Within r2SCAN+rVV10, Ta adatom on freestanding 1H-MoS₂ (monolayer, ε = 4% biaxial tension) with one S vacancy on each side, nearest to each other (relaxed adsorbed position, 79 atoms per periodic cell of the sheet) is found to have an E_HOMO vs. vacuum level on the side with the atom of -5.47 eV and an E_LUMO vs. vacuum level on the side with the atom of -4.85 eV.

Within r2SCAN+rVV10, one Pb atom on free-standing monolayer h-BN with a four-atom hole (one N and its three neighbours) whose 6 rim atoms each carry one H (where it lands, in a periodic sheet of 74 atoms) is found to have an E_HOMO vs. vacuum level on the side with the atom of -4.01 eV and an E_LUMO vs. vacuum level on the side with the atom of -2.46 eV.

one Sc atom on a free-standing trigonal-prismatic (1H) MoSe₂ monolayer lacking one Se atom in the upper face and the Se atom directly beneath it (relaxed adsorbed position, 79 atoms per periodic cell of the sheet) was studied in r2SCAN+rVV10, where its E_HOMO vs. vacuum level on the side with the atom equals -4.79 eV and its E_LUMO vs. vacuum level on the side with the atom equals -4.09 eV.

1H-MoTe₂ monolayer, free-standing, with one top-side Te point vacancy and one Re atom (as adsorbed, incident from above, supercell with 62 atoms in the sheet) was studied in r2SCAN+rVV10, where its E_HOMO vs. vacuum level on the side with the atom equals -4.92 eV and its E_LUMO vs. vacuum level on the side with the atom equals -4.35 eV.

Pb/1T-PtSe₂ monolayer with one upper-face Se monovacancy (one Pb atom, no substrate) (as adsorbed, incident from above, supercell with 47 atoms in the sheet) was studied in HSE06+rVV10 on r2SCAN+rVV10 geometries, where its E_HOMO vs. vacuum level on the side with the atom equals -5.61 eV and its E_LUMO vs. vacuum level on the side with the atom equals -4.71 eV.

Within r2SCAN+rVV10, free-standing monolayer 1H-MoS₂ with a 21.8°, Mo-Mo-bonded 5-7 tilt boundary and one adsorbed Sr atom (relaxed adsorbed position, 120 atoms per periodic cell of the sheet) (remark: the cell has a second, opposite boundary) is found to have an E_HOMO vs. vacuum level on the side with the atom of -4.86 eV and an E_LUMO vs. vacuum level on the side with the atom of -4.63 eV.

Within HSE06+rVV10 on r2SCAN+rVV10 geometries, one Zn atom on free-standing monolayer 1H-WSe2 with O in place of one Se of the upper face (where it lands from above, in a periodic sheet of 81 atoms) is found to have an E_HOMO vs. vacuum level on the side with the atom of -5.58 eV and an E_LUMO vs. vacuum level on the side with the atom of -3.63 eV.

Within r2SCAN+rVV10, Nb adatom on free-standing 1H-WSe₂ monolayer with a WSe_3 vacancy cut from the upper face, one W removed with three of its Se neighbours (as adsorbed, incident from above, supercell with 77 atoms in the sheet) is found to have an E_HOMO vs. vacuum level on the side with the atom of -5.38 eV and an E_LUMO vs. vacuum level on the side with the atom of -5.24 eV.

Within HSE06+rVV10 on r2SCAN+rVV10 geometries, one Cr atom on free-standing monolayer 1H-MoS2 with one S vacancy in the upper face, at 6% biaxial tension (where it lands from above, in a periodic sheet of 80 atoms) is found to have an E_HOMO vs. vacuum level on the side with the atom of -5.93 eV and an E_LUMO vs. vacuum level on the side with the atom of -5.56 eV.

Sr/1T-HfSe₂ monolayer with one upper-face Se monovacancy (one Sr atom, no substrate) (as adsorbed, incident from above, supercell with 47 atoms in the sheet) was studied in HSE06+rVV10 on r2SCAN+rVV10 geometries (remark: the spin state depends on the k-mesh), where its E_HOMO vs. vacuum level on the side with the atom equals -4.18 eV and its E_LUMO vs. vacuum level on the side with the atom equals -3.93 eV.

Nb/1T-HfS₂ monolayer with one upper-face S monovacancy (one Nb atom, no substrate) (as adsorbed, incident from above, supercell with 47 atoms in the sheet) was studied in HSE06+rVV10 on r2SCAN+rVV10 geometries, where its E_HOMO vs. vacuum level on the side with the atom equals -5.38 eV and its E_LUMO vs. vacuum level on the side with the atom equals -4.53 eV.